Relaxed structures from a DFT study of these cases:
- dimethylbis(methylcyclopentadienyl)hafnium adsorbed on a full inhibitor layer of aniline (bound by aniline → C6H6N* + ½ H2; 5.4 per nm²) on bare Cu(111)
- the reaction [C6H6N]* + Hf(MeCp)2Me2 → Me* + [C6H6N]Hf(MeCp)2Me (Hf(MeCp)2Me2 = dimethylbis(methylcyclopentadienyl)hafnium) at a full inhibitor layer of aniline (bound by aniline → C6H6N* + ½ H2; 5.4 per nm²) on bare Cu(111)
- the reaction Hf(MeCp)2Me2 → Hf(MeCp)2Me* + Me* (Hf(MeCp)2Me2 = dimethylbis(methylcyclopentadienyl)hafnium) at a full inhibitor layer of aniline (bound by aniline → C6H6N* + ½ H2; 5.4 per nm²) on bare Cu(111)
- dimethylbis(methylcyclopentadienyl)hafnium adsorbed on a full inhibitor layer of aniline (bound by aniline → C6H6N* + ½ H2; 5.4 per nm²), less one molecule per cell, on bare Cu(111)
- the reaction [C6H6N]* + Hf(MeCp)2Me2 → Me* + [C6H6N]Hf(MeCp)2Me (Hf(MeCp)2Me2 = dimethylbis(methylcyclopentadienyl)hafnium) at a full inhibitor layer of aniline (bound by aniline → C6H6N* + ½ H2; 5.4 per nm²), less one molecule per cell, on bare Cu(111)

They can include metastable forms and reference structures, such as a clean host or a free molecule. Learned potentials proposed many of the starting structures, and made any amorphous part.

A slab (C42Cu108H42N7), relaxed in r2SCAN+rVV10 with the first 54 atoms held:
199
Lattice="13.0813 0 0 -6.5407 11.3288 0 0 0 27.5" pbc="T T F"
Cu 2.907 0 6
Cu 7.267 0 6
Cu 11.628 0 6
Cu 0.727 1.259 6
Cu 5.087 1.259 6
Cu 9.448 1.259 6
Cu -1.454 2.518 6
Cu 2.907 2.518 6
Cu 7.267 2.518 6
Cu 0.727 3.776 6
Cu 5.087 3.776 6
Cu 9.448 3.776 6
Cu -1.454 5.035 6
Cu 2.907 5.035 6
Cu 7.267 5.035 6
Cu -3.634 6.294 6
Cu 0.727 6.294 6
Cu 5.087 6.294 6
Cu -1.454 7.553 6
Cu 2.907 7.553 6
Cu 7.267 7.553 6
Cu -3.634 8.811 6
Cu 0.727 8.811 6
Cu 5.087 8.811 6
Cu -5.814 10.07 6
Cu -1.453 10.07 6
Cu 2.907 10.07 6
Cu 1.454 0 8.055
Cu 5.814 0 8.055
Cu 10.174 0 8.055
Cu -0.727 1.259 8.055
Cu 3.634 1.259 8.055
Cu 7.994 1.259 8.055
Cu 1.454 2.518 8.055
Cu 5.814 2.518 8.055
Cu 10.174 2.518 8.055
Cu -0.727 3.776 8.055
Cu 3.634 3.776 8.055
Cu 7.994 3.776 8.055
Cu -2.907 5.035 8.055
Cu 1.454 5.035 8.055
Cu 5.814 5.035 8.055
Cu -0.727 6.294 8.055
Cu 3.634 6.294 8.055
Cu 7.994 6.294 8.055
Cu -2.907 7.553 8.055
Cu 1.454 7.553 8.055
Cu 5.814 7.553 8.055
Cu -5.087 8.811 8.055
Cu -0.727 8.811 8.055
Cu 3.634 8.811 8.055
Cu -2.907 10.07 8.055
Cu 1.454 10.07 8.055
Cu 5.814 10.07 8.055
Cu 10.889 1.231 10.047
Cu 8.673 0.001 10.076
Cu 6.548 1.224 10.109
Cu 2.183 1.273 10.148
Cu 0.006 2.481 10.095
Cu 4.353 2.497 10.093
Cu 8.742 2.548 10.096
Cu -2.154 3.779 10.099
Cu 2.165 3.77 10.121
Cu 6.498 3.751 10.1
Cu -0.015 5.035 10.131
Cu 4.318 4.998 10.134
Cu 8.733 5.024 10.083
Cu -2.189 6.25 10.126
Cu 2.179 6.307 10.101
Cu 6.54 6.276 10.055
Cu -0.006 7.524 10.099
Cu 4.355 7.534 10.091
Cu -2.19 8.8 10.098
Cu 2.167 8.796 10.074
Cu 6.503 8.787 10.109
Cu -4.352 10.047 10.126
Cu 4.365 10.036 10.079
Cu -6.521 11.323 10.095
Cu -2.228 11.299 10.147
Cu -4.328 7.536 10.156
Cu -0.049 10.091 10.165
Cu 11.608 2.413 12.038
Cu 7.24 5.003 12.045
Cu -1.448 7.502 12.042
Cu 2.886 10.132 12.002
Cu 5.13 1.199 12.067
Cu 9.457 1.271 12.063
Cu 7.296 2.489 12.068
Cu 0.689 3.673 12.075
Cu 2.821 5.121 12.149
Cu 5.116 6.24 12.058
Cu 7.248 7.515 12.088
Cu 2.965 7.619 12.147
Cu 0.723 8.824 12.075
Cu 7.234 9.99 12.075
Cu 5.066 11.294 12.071
Cu 2.814 0.043 12.201
Cu 2.994 2.589 12.177
Cu 9.514 3.755 12.15
Cu 9.385 6.258 12.212
Cu 0.735 6.369 12.163
Cu -1.52 10.026 12.248
Cu 0.672 1.204 12.263
Cu 5.143 3.739 12.257
Cu -3.644 8.729 12.266
Cu 5.084 8.804 12.266
Cu 0.771 11.321 12.382
H -0.544 4.391 13.367
N 9.889 4.977 13.683
H -2.243 5.306 13.842
N 1.678 5.773 13.818
N 3.891 8.33 13.845
N 1.766 0.754 13.879
N 3.963 3.333 13.852
N -2.578 9.475 13.876
H 2.279 1.594 14.139
H 7.668 3.535 14.112
H 3.559 4.231 14.113
H 3.257 9.074 14.132
H 9.887 0.586 14.183
H 4.799 0.787 14.192
H 6.048 6.734 14.164
H -0.315 8.035 14.196
H 6.708 9.895 14.22
H -3.259 10.171 14.179
C -0.054 4.157 14.328
H 2.247 6.456 14.313
N 0.906 10.812 14.27
H 0.052 10.357 14.579
C 1.043 4.936 14.727
H -1.554 2.725 14.848
C 9.326 4.667 14.908
C 4.364 2.722 15.042
C 8.195 3.848 15.013
C 4.306 7.687 15.014
C -2.151 8.808 15.03
C 1.326 0.183 15.079
C 4.76 1.382 15.105
C 5.454 6.882 15.068
C -0.934 8.113 15.091
C 7.055 10.372 15.142
C 9.547 0.3 15.179
C -0.696 3.29 15.207
C 1.727 11.01 15.317
H 11.465 0.73 16.067
C 1.435 4.846 16.073
C 9.937 5.094 16.114
H -2.301 5.772 16.058
C 7.753 3.363 16.249
H 4.077 4.491 16.222
C 3.599 7.889 16.214
H 2.703 8.501 16.199
C -2.909 8.893 16.214
H -3.862 9.406 16.192
C 10.445 0.415 16.256
C 1.717 0.763 16.3
C 5.017 0.772 16.322
H 2.322 1.66 16.285
H 6.835 2.789 16.293
C 4.318 3.439 16.251
H 6.833 5.797 16.281
C 5.913 6.37 16.272
H 0.495 7.097 16.311
C -0.466 7.592 16.291
H -1.304 11.043 16.34
H 2.246 5.473 16.425
H 6.043 8.956 16.379
C 6.668 9.834 16.362
C -0.284 3.205 16.527
C 1.381 10.608 16.646
Cu 9.194 1.952 16.675
H 0.441 10.095 16.806
C 0.775 4.004 16.953
H -0.784 2.544 17.224
C 9.512 4.633 17.339
C 8.433 3.721 17.444
C 4.059 7.368 17.415
C -2.44 8.365 17.405
C 1.336 0.219 17.515
C 4.932 1.48 17.517
C 4.59 2.828 17.466
C 5.228 6.613 17.459
C -1.205 7.72 17.462
C 10.028 0.088 17.566
C -6.003 10.409 17.56
C 2.214 10.834 17.723
H 1.103 3.959 17.986
H 10.018 4.973 18.235
H 3.501 7.568 18.324
H -3.049 8.466 18.297
H 10.719 0.167 18.394
H 1.671 0.696 18.431
H 4.537 3.419 18.375
H 8.009 3.472 18.41
H 5.603 6.223 18.398
H -0.828 7.318 18.395
H 5.12 0.985 18.462
H 6.776 9.972 18.505
H 1.886 10.532 18.712

A slab (C56Cu108H62HfN7), relaxed in r2SCAN+rVV10 with the first 54 atoms held:
234
Lattice="13.0813 0 0 -6.5407 11.3288 0 0 0 32.5" pbc="T T F"
Cu 2.907 0 6
Cu 7.267 0 6
Cu 11.628 0 6
Cu 0.727 1.259 6
Cu 5.087 1.259 6
Cu 9.448 1.259 6
Cu -1.454 2.518 6
Cu 2.907 2.518 6
Cu 7.267 2.518 6
Cu 0.727 3.776 6
Cu 5.087 3.776 6
Cu 9.448 3.776 6
Cu -1.454 5.035 6
Cu 2.907 5.035 6
Cu 7.267 5.035 6
Cu -3.634 6.294 6
Cu 0.727 6.294 6
Cu 5.087 6.294 6
Cu -1.454 7.553 6
Cu 2.907 7.553 6
Cu 7.267 7.553 6
Cu -3.634 8.811 6
Cu 0.727 8.811 6
Cu 5.087 8.811 6
Cu -5.814 10.07 6
Cu -1.453 10.07 6
Cu 2.907 10.07 6
Cu 1.454 0 8.056
Cu 5.814 0 8.056
Cu 10.174 0 8.056
Cu -0.727 1.259 8.056
Cu 3.634 1.259 8.056
Cu 7.994 1.259 8.056
Cu 1.454 2.518 8.056
Cu 5.814 2.518 8.056
Cu 10.174 2.518 8.056
Cu -0.727 3.776 8.056
Cu 3.634 3.776 8.056
Cu 7.994 3.776 8.056
Cu -2.907 5.035 8.056
Cu 1.454 5.035 8.056
Cu 5.814 5.035 8.056
Cu -0.727 6.294 8.056
Cu 3.634 6.294 8.056
Cu 7.994 6.294 8.056
Cu -2.907 7.553 8.056
Cu 1.454 7.553 8.056
Cu 5.814 7.553 8.056
Cu -5.087 8.811 8.056
Cu -0.727 8.811 8.056
Cu 3.634 8.811 8.056
Cu -2.907 10.07 8.056
Cu 1.454 10.07 8.056
Cu 5.814 10.07 8.056
Cu 6.543 1.225 10.105
Cu 10.897 1.245 10.068
Cu -0.009 2.484 10.114
Cu 4.352 2.503 10.093
Cu 8.731 2.53 10.087
Cu 2.153 3.759 10.129
Cu 0 5.034 10.121
Cu 4.321 4.989 10.132
Cu 8.719 5.007 10.074
Cu 6.562 6.243 10.092
Cu -2.15 6.256 10.068
Cu 2.192 6.302 10.083
Cu 4.366 7.523 10.088
Cu -4.351 7.572 10.083
Cu 0.014 7.556 10.101
Cu -2.193 8.803 10.085
Cu 2.167 8.793 10.096
Cu 6.5 8.779 10.107
Cu 4.369 10.029 10.078
Cu -4.357 10.059 10.124
Cu -6.525 11.326 10.094
Cu -2.231 11.299 10.141
Cu 2.133 11.321 10.071
Cu 2.177 1.276 10.153
Cu -2.177 3.784 10.153
Cu 6.51 3.773 10.158
Cu -0.051 10.074 10.164
Cu -3.588 6.308 11.964
Cu -1.431 7.512 12.024
Cu 2.915 10.128 11.999
Cu 5.099 1.19 12.061
Cu 9.444 1.254 12.066
Cu 7.266 2.445 12.081
Cu 11.592 2.419 12.115
Cu 0.661 3.669 12.109
Cu 2.818 5.098 12.129
Cu 5.143 6.203 12.055
Cu 0.778 6.44 12.109
Cu 7.281 7.505 12.074
Cu 2.99 7.589 12.142
Cu 7.228 9.982 12.065
Cu 5.07 11.283 12.071
Cu 2.796 0.038 12.208
Cu 2.98 2.578 12.19
Cu 9.421 3.745 12.168
Cu 0.747 8.876 12.173
Cu -1.567 10.014 12.222
Cu 0.668 1.189 12.269
Cu 5.144 3.721 12.275
Cu 7.318 4.996 12.266
Cu -3.658 8.732 12.253
Cu 5.106 8.764 12.273
Cu 0.73 11.318 12.317
H -0.97 4.996 13.139
N 8.743 4.755 13.814
N 1.523 5.691 13.765
N 3.94 8.188 13.841
N 1.699 0.72 13.923
N 3.964 3.292 13.878
C -0.498 4.361 13.893
N -2.616 9.418 13.886
H 9.22 5.649 13.965
H 3.601 4.205 14.149
H -0.628 7.581 14.11
H 6.644 9.846 14.143
N 0.705 10.414 14.082
H 9.742 0.053 14.156
H 4.75 0.722 14.161
H 2.209 1.551 14.216
H 10.81 3.16 14.165
H 6.099 6.601 14.215
H 3.322 8.936 14.151
H -3.237 10.159 14.211
H 7.447 2.478 14.429
C 0.746 4.768 14.444
H 2.145 6.192 14.396
H -0.218 10.092 14.36
C -1.286 3.405 14.559
C 4.275 7.461 14.985
C -1.214 7.744 15.02
C -2.281 8.654 15.008
C 1.265 0.085 15.087
C 4.67 1.283 15.094
C 4.305 2.634 15.059
C 8.61 4.184 15.061
C 5.439 6.683 15.08
C 7 10.265 15.088
C 2.81 11.046 15.119
C 1.495 10.534 15.184
C 7.91 2.992 15.272
C 1.107 4.246 15.698
C -0.871 2.857 15.754
H 9.747 5.746 16.043
H 11.226 0.019 16.103
C 3.466 7.56 16.134
H 2.541 8.122 16.075
H 2.009 4.607 16.177
C 9.185 4.828 16.193
H 0.048 6.468 16.183
C -0.81 7.128 16.198
C -2.983 8.839 16.216
H 6.012 8.757 16.233
H -3.83 9.511 16.23
C 3.636 11.107 16.237
C 1.659 0.584 16.345
C 4.846 0.621 16.298
H 11.602 2.116 16.257
C 0.304 3.323 16.343
C 4.231 3.305 16.293
H 4.017 4.364 16.295
H 6.752 5.566 16.34
C 5.83 6.13 16.291
C 6.629 9.643 16.272
H -1.498 10.889 16.287
H 2.278 1.47 16.384
C 1.043 10.121 16.473
C 7.73 2.484 16.557
H 0.062 9.673 16.562
H 7.045 1.655 16.693
H 0.599 2.953 17.316
C 3.87 7.016 17.346
Cu 9.443 1.461 17.405
C 5.07 6.318 17.443
C -1.469 7.379 17.396
C -2.577 8.223 17.387
C 4.724 1.287 17.514
C 4.436 2.648 17.496
C 9.018 4.335 17.462
C 7.038 10.143 17.503
C 3.156 10.727 17.516
C -5.254 11.289 17.524
C 1.833 10.231 17.593
C 8.285 3.142 17.686
H 3.239 7.149 18.22
H 9.43 4.885 18.301
H -1.114 6.94 18.319
H -3.131 8.418 18.3
H 3.849 10.592 18.338
H 4.852 0.75 18.448
H 11.258 2.81 18.437
H 4.353 3.209 18.421
H 5.395 5.899 18.388
H 6.761 9.625 18.415
H 1.637 0.372 18.465
H 12.026 1.196 18.535
H 1.446 9.885 18.547
H 7.929 2.896 18.684
C 11.473 1.959 19.09
H 1.25 4.188 19.145
H 1.838 2.53 19.249
H -1.579 5.196 19.275
H 10.523 1.53 19.443
C 1.416 3.354 19.834
H 0.87 6.228 19.925
H 6.265 10.942 20.189
C -1.552 4.913 20.316
H 2.205 3.667 20.53
H 9.669 3.712 20.54
H 2.048 0.769 20.874
Hf -0.451 2.702 20.888
C 10.564 4.123 20.982
C 0.61 6.18 20.983
C -0.098 0.215 21.068
H 3.723 11.082 21.079
C -0.522 5.239 21.228
H 0.326 7.187 21.299
C 1.124 0.822 21.426
H 1.504 5.895 21.538
C 12.007 0.546 22.044
C 10.589 0.074 22.069
C -2.075 3.923 22.304
H 9.905 0.853 22.413
C -0.83 4.594 22.452
C 0.913 1.544 22.624
H 3.937 10.551 22.745
C -0.435 1.359 23.01
H 1.65 2.134 23.15
H 10.49 3.361 23.068
H -0.24 4.646 23.356
H -0.903 1.778 23.888

A slab (C56Cu108H62HfN7), relaxed in r2SCAN+rVV10 with the first 54 atoms held:
234
Lattice="13.0813 0 0 -6.5407 11.3288 0 0 0 32.5" pbc="T T F"
Cu 2.907 0 6
Cu 7.267 0 6
Cu 11.628 0 6
Cu 0.727 1.259 6
Cu 5.087 1.259 6
Cu 9.448 1.259 6
Cu -1.454 2.518 6
Cu 2.907 2.518 6
Cu 7.267 2.518 6
Cu 0.727 3.776 6
Cu 5.087 3.776 6
Cu 9.448 3.776 6
Cu -1.454 5.035 6
Cu 2.907 5.035 6
Cu 7.267 5.035 6
Cu -3.634 6.294 6
Cu 0.727 6.294 6
Cu 5.087 6.294 6
Cu -1.454 7.553 6
Cu 2.907 7.553 6
Cu 7.267 7.553 6
Cu -3.634 8.811 6
Cu 0.727 8.811 6
Cu 5.087 8.811 6
Cu -5.814 10.07 6
Cu -1.453 10.07 6
Cu 2.907 10.07 6
Cu 1.454 0 8.056
Cu 5.814 0 8.056
Cu 10.174 0 8.056
Cu -0.727 1.259 8.056
Cu 3.634 1.259 8.056
Cu 7.994 1.259 8.056
Cu 1.454 2.518 8.056
Cu 5.814 2.518 8.056
Cu 10.174 2.518 8.056
Cu -0.727 3.776 8.056
Cu 3.634 3.776 8.056
Cu 7.994 3.776 8.056
Cu -2.907 5.035 8.056
Cu 1.454 5.035 8.056
Cu 5.814 5.035 8.056
Cu -0.727 6.294 8.056
Cu 3.634 6.294 8.056
Cu 7.994 6.294 8.056
Cu -2.907 7.553 8.056
Cu 1.454 7.553 8.056
Cu 5.814 7.553 8.056
Cu -5.087 8.811 8.056
Cu -0.727 8.811 8.056
Cu 3.634 8.811 8.056
Cu -2.907 10.07 8.056
Cu 1.454 10.07 8.056
Cu 5.814 10.07 8.056
Cu 0.015 -0.001 10.091
Cu 6.542 1.225 10.104
Cu 10.893 1.238 10.06
Cu 2.179 1.282 10.142
Cu -0.006 2.492 10.109
Cu 4.352 2.506 10.093
Cu 8.734 2.53 10.09
Cu -2.176 3.785 10.148
Cu 2.15 3.768 10.136
Cu -0.005 5.041 10.122
Cu 4.321 4.991 10.136
Cu 8.722 5.001 10.082
Cu 6.564 6.24 10.092
Cu -2.155 6.255 10.073
Cu 2.191 6.304 10.085
Cu 4.369 7.519 10.085
Cu -4.351 7.567 10.083
Cu 0.015 7.564 10.118
Cu -2.195 8.798 10.082
Cu 2.159 8.792 10.104
Cu 6.505 8.779 10.105
Cu 4.368 10.028 10.076
Cu -4.359 10.06 10.118
Cu -2.229 11.299 10.135
Cu 2.133 11.32 10.069
Cu 6.513 3.773 10.161
Cu -0.049 10.06 10.167
Cu -3.601 6.304 11.979
Cu -1.442 7.503 12.032
Cu 2.919 10.132 11.999
Cu 5.091 1.194 12.059
Cu 9.443 1.243 12.069
Cu 7.27 2.441 12.084
Cu 11.585 2.411 12.084
Cu 0.643 3.69 12.117
Cu 2.823 5.111 12.142
Cu 5.159 6.195 12.06
Cu 0.768 6.429 12.11
Cu 7.282 7.5 12.073
Cu 3.001 7.592 12.133
Cu 7.226 9.99 12.066
Cu 5.07 11.288 12.071
Cu 2.783 0.052 12.193
Cu 0.659 1.218 12.242
Cu 2.981 2.601 12.186
Cu 9.468 3.727 12.186
Cu -3.678 8.737 12.24
Cu 5.112 8.77 12.247
Cu -1.596 10.007 12.199
Cu 5.156 3.722 12.276
Cu 7.35 4.977 12.28
Cu 0.758 8.867 12.252
Cu 0.704 11.318 12.287
H -0.86 4.871 13.255
N 8.84 4.655 13.828
N 1.602 5.773 13.761
N 3.958 8.218 13.809
N 1.698 0.76 13.873
N 3.98 3.296 13.871
N -2.662 9.418 13.868
N 0.629 10.128 13.909
H 9.3 5.552 14.009
H 4.714 0.709 14.084
C -0.336 4.342 14.057
H 6.128 6.634 14.092
H 3.367 8.976 14.147
H 6.537 9.964 14.132
H 2.222 1.583 14.163
H 3.629 4.206 14.163
H -0.921 7.331 14.157
H -0.324 9.906 14.19
H -3.228 10.206 14.18
H 3.055 11.278 14.155
H 7.797 2.219 14.342
H 2.199 6.358 14.341
H 11.073 3.043 14.459
C 0.884 4.877 14.537
C -1.046 3.401 14.82
C 4.341 7.495 14.943
C 1.236 0.156 15.049
C 4.675 1.252 15.031
C 4.34 2.61 15.034
C 5.5 6.71 14.983
C -1.535 7.555 15.036
C -2.459 8.61 14.995
C 8.641 4.076 15.074
C 1.378 10.283 15.079
C 6.919 10.379 15.069
C 2.642 10.892 15.091
C 8.045 2.808 15.227
C 1.314 4.493 15.818
C -0.568 2.982 16.046
H 9.49 5.735 16.14
C 3.594 7.61 16.129
H 2.68 8.192 16.121
H 10.874 0.205 16.227
C 4.875 0.557 16.21
C 9.016 4.766 16.235
H 2.204 4.954 16.229
H 6.844 5.553 16.163
H -0.588 6.044 16.219
C 5.936 6.136 16.166
C -1.313 6.847 16.213
C -3.175 8.888 16.174
H 5.861 8.942 16.248
H -3.899 9.689 16.166
H -1.474 10.825 16.17
C 1.66 0.66 16.291
H 2.316 1.519 16.309
C 4.319 3.257 16.281
H 4.141 4.322 16.314
H -0.081 9.321 16.345
C 0.868 9.846 16.319
C 6.523 9.795 16.266
C 3.356 11.066 16.267
C 7.748 2.31 16.474
H 7.27 1.345 16.557
H -1.105 2.246 16.629
C 0.597 3.565 16.551
C 4.053 7.059 17.317
C -2.949 8.184 17.342
C 4.806 1.199 17.442
C 5.236 6.329 17.352
C -2.007 7.16 17.376
C 1.263 0.077 17.481
C 4.551 2.566 17.461
H 0.958 3.268 17.533
C 8.698 4.282 17.506
C 1.567 10.061 17.497
C 6.961 10.299 17.485
C 2.82 10.666 17.487
C 8.018 3.05 17.643
Cu 9.927 2.616 18.198
H 3.483 7.216 18.224
H -3.525 8.438 18.226
H 5.595 5.897 18.279
H -1.843 6.594 18.284
H 1.63 0.494 18.412
H 4.976 0.641 18.356
H 4.539 3.115 18.397
H 8.853 4.934 18.362
H 1.136 6.478 18.352
H 1.13 9.737 18.434
H 6.645 9.836 18.412
H 3.369 10.826 18.405
H 11.703 0.855 18.523
H 7.567 2.751 18.586
H -0.948 4.623 19.026
H 0.11 7.719 19.035
C 11.393 1.756 19.064
H -0.796 2.395 19.131
H 2.946 4.821 19.162
C 0.859 6.965 19.289
H 1.733 7.482 19.685
H 3.154 1.483 19.932
C -0.591 4.926 20.001
H 11.136 1.444 20.086
C 3.181 4.912 20.247
C 0.295 6.007 20.281
H 0.566 0.853 20.362
H 4.16 4.451 20.379
H 3.279 5.984 20.425
C 2.59 1.689 20.832
C 1.223 1.367 21.048
Hf 1.379 3.846 20.967
C -0.984 4.344 21.236
H -1.657 3.506 21.338
C 0.475 6.051 21.684
C 3.068 2.358 21.977
H 4.063 2.751 22.112
H 1.116 6.745 22.208
H 11.837 1.379 22.3
C 0.851 1.834 22.333
C -0.312 5.03 22.277
C 1.988 2.49 22.892
C -0.449 1.577 23.02
H -0.391 4.826 23.335
H -0.362 0.696 23.662
H -0.753 2.411 23.654
H 2.04 2.924 23.881

A slab (C56Cu108H62HfN7), relaxed in r2SCAN+rVV10 with the first 54 atoms held:
234
Lattice="13.0813 0 0 -6.5407 11.3288 0 0 0 32.5" pbc="T T F"
Cu 2.907 0 6
Cu 7.267 0 6
Cu 11.628 0 6
Cu 0.727 1.259 6
Cu 5.087 1.259 6
Cu 9.448 1.259 6
Cu -1.454 2.518 6
Cu 2.907 2.518 6
Cu 7.267 2.518 6
Cu 0.727 3.776 6
Cu 5.087 3.776 6
Cu 9.448 3.776 6
Cu -1.454 5.035 6
Cu 2.907 5.035 6
Cu 7.267 5.035 6
Cu -3.634 6.294 6
Cu 0.727 6.294 6
Cu 5.087 6.294 6
Cu -1.454 7.553 6
Cu 2.907 7.553 6
Cu 7.267 7.553 6
Cu -3.634 8.811 6
Cu 0.727 8.811 6
Cu 5.087 8.811 6
Cu -5.814 10.07 6
Cu -1.453 10.07 6
Cu 2.907 10.07 6
Cu 1.454 0 8.056
Cu 5.814 0 8.056
Cu 10.174 0 8.056
Cu -0.727 1.259 8.056
Cu 3.634 1.259 8.056
Cu 7.994 1.259 8.056
Cu 1.454 2.518 8.056
Cu 5.814 2.518 8.056
Cu 10.174 2.518 8.056
Cu -0.727 3.776 8.056
Cu 3.634 3.776 8.056
Cu 7.994 3.776 8.056
Cu -2.907 5.035 8.056
Cu 1.454 5.035 8.056
Cu 5.814 5.035 8.056
Cu -0.727 6.294 8.056
Cu 3.634 6.294 8.056
Cu 7.994 6.294 8.056
Cu -2.907 7.553 8.056
Cu 1.454 7.553 8.056
Cu 5.814 7.553 8.056
Cu -5.087 8.811 8.056
Cu -0.727 8.811 8.056
Cu 3.634 8.811 8.056
Cu -2.907 10.07 8.056
Cu 1.454 10.07 8.056
Cu 5.814 10.07 8.056
Cu 10.901 3.747 10.047
Cu 4.388 7.559 10.048
Cu 6.547 1.21 10.092
Cu 10.904 1.21 10.139
Cu 2.163 1.283 10.131
Cu -0.022 2.469 10.12
Cu 4.348 2.503 10.086
Cu 8.726 2.494 10.071
Cu 2.168 3.779 10.109
Cu 6.496 3.751 10.103
Cu 4.325 5.003 10.128
Cu 8.73 5.02 10.1
Cu -0.009 5.054 10.095
Cu -2.223 6.273 10.112
Cu 2.172 6.295 10.063
Cu 6.56 6.284 10.085
Cu 0.033 7.564 10.135
Cu -2.185 8.8 10.076
Cu 6.56 8.766 10.12
Cu 2.176 8.852 10.084
Cu -4.358 10.068 10.107
Cu -0.038 10.059 10.137
Cu 4.368 10.073 10.098
Cu -2.226 11.315 10.129
Cu 6.521 11.314 10.134
Cu -4.346 7.546 10.166
Cu 2.18 11.301 10.166
Cu 5.093 6.282 12.037
Cu -1.433 7.508 12.039
Cu 2.964 7.609 11.962
Cu 5.108 1.237 12.063
Cu 9.439 1.275 12.136
Cu 7.277 2.47 12.072
Cu 11.591 2.498 12.128
Cu 0.668 3.747 12.067
Cu 9.431 3.724 12.094
Cu -1.477 5.006 12.089
Cu 7.244 4.96 12.056
Cu 5.162 8.818 12.113
Cu 7.296 10.005 12.063
Cu 2.821 0.117 12.184
Cu 0.64 1.243 12.229
Cu 2.972 2.635 12.16
Cu 2.817 5.159 12.156
Cu 0.691 6.31 12.224
Cu -3.59 8.812 12.166
Cu 0.82 8.827 12.193
Cu -1.526 10.056 12.166
Cu 3.025 10.088 12.237
Cu 0.714 11.32 12.237
Cu 5.124 3.767 12.254
Cu 9.444 6.213 12.307
Cu 7.281 7.462 12.273
N 4.437 9.761 13.668
N 1.768 0.825 13.827
N 3.931 3.395 13.827
N 1.886 6.024 13.82
N -2.64 9.498 13.816
N 0.621 10.12 13.807
H 4.765 10.711 13.834
N 8.357 6.854 13.89
Cu 10.832 3.801 13.991
H 7.344 4.311 14.006
H -1.583 6.987 14.004
H 4.921 7.153 14.035
H -0.251 9.625 14.005
H 2.202 1.709 14.09
H 3.485 4.282 14.062
H 2.362 6.893 14.064
H 7.147 9.725 14.137
H -3.078 10.362 14.13
H 0.682 3.63 14.185
H -4.306 7.719 14.227
H 5.18 1.012 14.264
H 8.35 1.108 14.509
C 4.403 9.063 14.893
C 1.48 0.163 15.03
C 7.5 4.806 14.969
C 1.466 5.465 15.027
C 8.048 6.093 15.027
C -1.742 7.508 14.953
C 4.676 7.688 14.956
C -2.285 8.797 14.98
C 4.27 2.81 15.055
C 0.852 4.206 15.097
C -5.642 10.225 15.066
C 1.106 10.483 15.079
C 4.903 1.569 15.163
C 8.213 0.407 15.332
H 6.719 3.127 16.034
H -1.046 5.824 16.048
H 0.433 8.654 15.978
C 7.131 4.122 16.12
C -1.447 6.826 16.12
C 4.218 9.733 16.107
H 4.052 10.802 16.1
C 3.958 3.492 16.244
H 3.466 4.452 16.185
H 5.067 5.973 16.171
C 1.687 6.152 16.232
C 4.778 7.018 16.165
H 2.142 7.135 16.204
C -2.508 9.375 16.238
C 0.877 9.624 16.164
C 1.818 0.758 16.257
H 2.284 1.732 16.26
H 0.017 2.68 16.335
C 0.492 3.654 16.316
C 8.301 6.618 16.305
H 6.759 8.599 16.261
C 7.213 9.577 16.269
H -2.949 10.361 16.291
C 5.214 1.043 16.409
H -4.29 7.577 16.388
H 5.714 0.089 16.471
C 8.495 0.8 16.633
H 8.883 1.796 16.806
H 9.64 4 17.042
H 10.792 2.682 17.295
C 4.279 9.056 17.316
H -1.749 4.356 17.367
C 7.295 4.705 17.371
C -1.655 7.419 17.361
C 4.563 7.697 17.36
C -2.187 8.702 17.406
C 1.585 0.109 17.458
C 4.263 2.958 17.484
C 0.758 4.326 17.506
C 1.355 5.581 17.451
C 7.907 5.951 17.452
C 1.163 10.021 17.458
C -5.526 10.172 17.476
C 4.897 1.725 17.579
C 10.515 3.687 17.615
C 1.696 11.282 17.705
H 4.14 9.618 18.232
H -0.703 1.452 18.343
H 6.984 4.177 18.264
H -1.423 6.881 18.271
H 4.653 7.176 18.307
H 0.959 9.341 18.278
H 1.867 0.6 18.384
H 4.007 3.521 18.376
H 1.562 6.133 18.362
H 8.101 6.404 18.419
H -2.372 9.189 18.357
H 7.365 9.654 18.408
H 10.728 0.858 18.509
H 5.15 1.297 18.541
H 0.481 3.882 18.455
H 8.453 0.262 18.721
C 11.657 1.04 19.057
C 10.225 3.76 19.076
H 12.063 0.067 19.354
H 8.494 2.393 19.354
C 9.183 3.108 19.779
H -1.329 5.204 19.789
H 1.276 2.367 19.977
C -2.178 4.575 20.014
C 0.763 2.316 20.925
Hf 11.324 2.272 20.887
C 9.186 3.553 21.12
H 0.541 0.127 21.246
C 10.257 4.459 21.274
H 9.096 0.598 21.374
H 0.478 4.458 21.468
C 0.38 1.134 21.598
C 0.333 3.414 21.705
C 10.026 0.764 21.93
H 8.508 3.229 21.895
H 4.011 11.133 21.995
H -2.559 4.986 22.177
C -0.289 1.504 22.783
C -0.325 2.92 22.86
H 9.738 1.035 22.952
H 12.373 0.829 23.513
H -0.877 4.788 23.764
C -0.85 3.725 24.006
H -1.856 3.417 24.299
H -0.206 3.607 24.882
